Simulation summary

* PtNi3Al4 in Cmmm: MACE-MPA-0 (machine-learned potential) volume 12.7 Å³/atom